DFT results

ZnBeTe2 (space group Pna21) | G0W0 with spin-orbit coupling | theoretical energy band gap 2.92 eV
RaSiO3 (space group C2/c) | DD-r2SCANH with spin-orbit coupling | theoretical energy band gap 7.74 eV